First-principles data

| Compound | Space group | System | Theory | Remark | Result | observed |
|---|---|---|---|---|---|---|
| LiK2Rb3P2 | R-3m, #166 | - | GGA-PBEsol | - | volume 31 Å³ per atom | - |
| Sn2Rh3Ba | P6/mmm, #191 | -1% biaxial strain in the (11-20) plane | r²SCAN | - | strain normal to the (11-20) plane 0.882 % | - |
| Bi2Se2Te | R3m, #160 | - | r2SCAN+D3(BJ) | - | density 7.577 g/cm³; mean distance to the nearest neighbour 2.971 Å; lattice constant a 4.223 Å; lattice constant c 29.95 Å; shortest distance from Bi to another atom 2.873 Å | Bi2Se2Te (skippenite, R-3m): density 7.94 g/cm³ (calculated from X-ray cell) |
| Al2Se3S2 | Cm, #8 | -1% uniaxial strain along [010] | r2SCAN0 | - | calculated band gap 3.6 eV | - |
| GaFeU | P-62m, #189 | +1.6% uniaxial strain along [0001] | GGA-PBEsol | - | mean transverse strain -0.649 % | - |
| ZnNa2SiSe4 | I-42m, #121 | - | WC | - | volume 26 Å³ per atom | - |
| C20H18N4 | P-1, #2 | - | rVV10 | - | lattice constant a 5.815 Å; lattice constant b 8.065 Å; lattice constant c 8.712 Å; density 1.335 g/cm³; mean distance to the nearest neighbour 1.153 Å | - |
| SbNSe | P21/c | - | rev-vdW-DF2 | doubtful | mean electron mass 0.74 electron masses | - |